trigonal Ga<sub>2</sub>BP<sub>3</sub> (space group P3m1); WC (remark: doubtful: it includes the strain energy of another functional's geometry); energy of formation: -0.19 eV/atom